Computed values

| formula | symmetry | method | result |
|---|---|---|---|
| AuAg3 | Pmm2 | PET-MAD-S 1.6 (machine-learned potential) | formation energy -0.03 eV/atom |
| Ti6ZnSn | Pm-3 | PET-OMAD-S (machine-learned potential) | lowest optical phonon at the zone centre (negative if imaginary) 115.0 cm⁻¹ |